- Ni4CuAgAl6 (C2/m): HSE theoretical band gap 0.00 eV
- Ca4Au4Sb3As (Imm2): BLYP theoretical band gap 0.00 eV